HSE06 run on threefold-coordinated N with a dangling bond (bonded to two Ga and one Al) near Si₃N₄/Al₀.₂₅Ga₀.₇₅N interfaces on polar Al₀.₂₅Ga₀.₇₅N faces, 1.0 Å into the Al0.25Ga0.75N from interface 2, the N face, (000-1), of Al0.25Ga0.75N against Si3N4, total charge +1, reaction: N-H + H on an anion → bare N + H2 (remark: one path at one site in one model; the bonds that change differ from those named; the H2 is bound to the site; a doubtful saddle; no saddle lies above both ends; more than one step, with one saddle converged; a lower spin state wasn't relaxed; not checked against measurements) finished: transition state energy (ETS) with respect to the isolated neutral DB, gaseous H₂ and a hole at the Al₀.₂₅Ga₀.₇₅N valence band edge = -0.77 eV